Calculated properties

IrCoAl2 [P4/mmm], +2% biaxial strain in the (001) plane
functional: MS1
density of states within about 0.2 eV of the Fermi level: 0.227 states/eV per atom
mean Fermi velocity: 5.869 10⁵ m/s
spin polarisation near the Fermi level: 29.22 %
largest spin moment on one atom: 0.645 μB
energy relative to the unstrained cell: 12.47 meV/atom
mean in-plane stress, positive in tension: 7.838 GPa

NiPt3 [P4/mmm, No. 123]
functional: DFT-LDA
remark: not the ground state
density of states within about 0.2 eV of the Fermi level: 1.837 states/eV per atom
mean Fermi velocity: 3.041 10⁵ m/s
spin polarisation near the Fermi level: -13.28 %
largest spin moment on one atom: 0.431 μB

CoFe5 [Amm2, No. 38], cell parameters taken from CoNi5
functional: HSE03
density of states within about 0.2 eV of the Fermi level: 0.500 states/eV per atom
spin polarisation near the Fermi level: -58.78 %
largest spin moment on one atom: 2.978 μB

Mn3FePt2 [P4/mmm, No. 123]
functional: vdW-DF-cx
density of states within about 0.2 eV of the Fermi level: 0.798 states/eV per atom
spin polarisation near the Fermi level: 34.07 %
largest spin moment on one atom: 3.746 μB

CaCoGe [P4/nmm, No. 129], at 6 GPa
functional: AM05
density of states within about 0.2 eV of the Fermi level: 0.664 states/eV per atom

CaLa2Ag6 [P6/mmm, No. 191], under uniaxial strain of -1.6% in the [11-20] direction
functional: HSE06 hybrid DFT
density of states within about 0.2 eV of the Fermi level: 0.606 states/eV per atom
energy relative to the unstrained cell: 0.310 meV/atom
uniaxial stress, positive in tension: -0.426 GPa

TaV2Si6 [C222, No. 21]
functional: vdW-DF3-opt2
density of states within about 0.2 eV of the Fermi level: 0.493 states/eV per atom

Ti5Hf [Amm2]
functional: r2SCAN meta-GGA
density of states within about 0.2 eV of the Fermi level: 0.941 states/eV per atom

SnCdZn2O4 [P3m1, No. 156]
functional: r2SCAN+rVV10
density of states within about 0.2 eV of the Fermi level: 0.066 states/eV per atom

MnPt4Cu3 [Pmmm, No. 47]
functional: DFT-LDA
density of states within about 0.2 eV of the Fermi level: 0.699 states/eV per atom
spin polarisation near the Fermi level: 34.16 %
largest spin moment on one atom: 3.420 μB

SrMgAg2Ga2 [P-3m1, No. 164]
functional: r2SCAN meta-GGA
density of states within about 0.2 eV of the Fermi level: 0.376 states/eV per atom

PtNi7 [Cmmm, No. 65]
functional: GGA-PBEsol
density of states within about 0.2 eV of the Fermi level: 1.604 states/eV per atom
spin polarisation near the Fermi level: -76.41 %
largest spin moment on one atom: 0.658 μB

Ni2Co7 [Immm], on the lattice of Ni2Cu7
functional: r2SCAN meta-GGA
density of states within about 0.2 eV of the Fermi level: 0.828 states/eV per atom
spin polarisation near the Fermi level: -68.58 %
largest spin moment on one atom: 2.009 μB

VCrB2 [Amm2, No. 38], +2.25% equibiaxial strain in (001)
functional: revTPSS
density of states within about 0.2 eV of the Fermi level: 0.579 states/eV per atom
mean Fermi velocity: 3.387 10⁵ m/s

Sc2OsAg [P4/mmm, No. 123]
functional: HSE06 hybrid DFT
density of states within about 0.2 eV of the Fermi level: 0.354 states/eV per atom
mean Fermi velocity: 7.239 10⁵ m/s

eta-AuSn4 [Ccce, No. 68], under uniaxial strain of +2.4% in the [100] direction
functional: MS-B86bl
density of states within about 0.2 eV of the Fermi level: 0.457 states/eV per atom